DFT results

MgTiAgTl, (110) slab, roughly 10 Å in thickness, outermost Tl sites occupied by Pb by PBE → magnetic moment per atom 0.05 μB per atom
Fe2Ni3 (C2/m) by PBEsol → DOS near EF (about ±0.2 eV) 0.927 states/eV per atom, spin polarisation near the Fermi level -63.83 %, largest atomic spin magnetic moment 2.574 μ_B
VMoN2 (P6_3/mmc, #194), (11-20) facet, 4.2 Å thin film by LDA → work function 4.24 eV
Ru (Fm-3m), (111) surface, 13.2 Å film by LDA (remark: doubtful: it includes the strain energy of another functional's geometry) → γ_surf 2.87 J/m^2
IrCo3Si4 (R3, #146), Fe-on-Ir substitution, 1/4 substitution by PBEsol → ΔE_sub -0.05 eV
BiTaTe4 (Pmn2_1, #31) by PBEsol → enthalpy of formation -0.17 eV/atom
TaMoN2 (P-3m1, #164), (10-10) facet, 7.5 Å thin film by PBE → work function 4.36 eV
In3P2As (P3m1, #156), Cd-on-In substitution (next to 3 As and 1 P), 1/12 substitution by PBE (remark: doubtful) → M_tot per cell 0.216 μ_B, largest atomic spin magnetic moment 0.020 μ_B
V2WO8 (P2, #3) by PBEsol (remark: doubtful: it relaxed to a cell whose proportions differ from the given one's by over 8%) → hole eff. mass (directional harmonic avg.) 1.988 m_0
RuAl2 (I4/mmm), Fe substituting for Ru, under -0.5% of biaxial strain in the (001) plane, 1 in 9 by rVV10 (remark: doubtful) → M_tot per cell 0.295 μ_B, largest atomic spin magnetic moment 0.338 μ_B
La2RuFeSi2 (P-4m2, #115), neutral antisite Fe on the La sublattice, pure-element reservoirs, 24-atom supercell by MACE-MPA-0 (machine-learned potential) → defect formation enthalpy ΔHf 2.36 eV
Hf6CoNi3Si6 (Cm, #8) by SevenNet-l3i5 (machine-learned potential) → G_Hill 65.10 GPa, Young's modulus (Voigt–Reuss–Hill average) 174.0 GPa, ω_max(Γ) of the simulation cell 391.3 1/cm, ΔH_mix relative to Hf3Co2Si3 (Cmcm) and Hf3Ni2Si3 (Cmcm) -1.474 meV atom⁻¹, polycrystalline Poisson's ratio ν (Hill average) 0.336, polycrystalline longitudinal elastic wave velocity vl 5.132 km/s
Mg3AsP (Cmme, #67) by PBEsol → avg. distance from As to its 6 NNs 2.664 Å
InAlGaN3 (Pmm2, #25) by SCAN → calculated max. energy gap near EF 1.348 eV, calculated HOMO-LUMO gap 1.348 eV
AuIn2, (111) film, about 11 Å thick, with Sn for the outermost In by PBEsol → mean nearest-neighbour distance 2.832 Å, thickness between the outermost atoms 9.475 Å, nearest-neighbour distance from a substitution site to the rest of the slab 2.829 Å
ordered ZnS0.2Se0.8 (R3m, #160), (11-20) facet, 4.0 Å thin film by PET-OMat-S (machine-learned potential) → γ_surf 0.24 J/m^2